First-principles data

r2SCAN+rVV10 gives triclinic C16H20CuMo6N6O22 (space group P-1) a Cu 3d electron count per atom (filled states) of 9.2, a copper 3d band centre (filled states only, valence band top at zero) of -2.38 eV, a Mo 4d electron count per atom (filled states) of 3.4, a molybdenum 4d band centre (filled states only, valence band top at zero) of -4.94 eV, a C 2p electron count per atom (filled states) of 2.6 and a carbon 2p band centre (filled states only, valence band top at zero) of -5.23 eV. r²SCAN gives rhombohedral Mn4YSe8 (space group R-3m) an Y 4d electron count per atom (filled states) of 1.7, a Mn 3d electron count per atom (filled states) of 5.3, a normalized first moment of the occupied Mn 3d projected density of states about E_F of -3.56 eV, a Se 4p electron count per atom (filled states) of 4.7 and a normalized first moment of the occupied Se 4p projected density of states about E_F of -3.06 eV. r²SCAN gives tetragonal SnGa2Sc5 (space group I4/mcm) a Sc 3d electron count per atom (filled states) of 1.8, a normalized first moment of the occupied Sc 3d projected density of states about E_F of -1.44 eV, a Ga 4s electron count per atom (filled states) of 1.2, a normalized first moment of the occupied Ga 4s projected density of states about E_F of -6.48 eV, a Ga 4p electron count per atom (filled states) of 2.8 and a normalized first moment of the occupied Ga 4p projected density of states about E_F of -2.00 eV. r2SCAN+rVV10 gives monoclinic Sn3Ag2YSe6 (space group C2/m) a Se 4p electron count per atom (filled states) of 4.6 and a normalized first moment of the occupied Se 4p projected density of states about E_F of -3.16 eV.